PBEsol on HSE06 geometries run on bixbyite In2O3 (Ia-3), pair made of Si on the In site and N on the O site (Si_In–N_O), charge +3, spin 1/2, on the In site with 6 O at a mean 2.19 Å, about C1 symmetry, nucleus: In with 5 O at 2.09 to 2.31 Å, 3.56 Å from the atom with the most spin (remark: the isotropic part lacks core polarization) finished: ¹¹⁵In isotropic hyperfine constant = -35.2 MHz, ¹¹⁵In anisotropic HF coupling A_aniso (A∥ = A_iso + 2A_aniso) = -0.24 MHz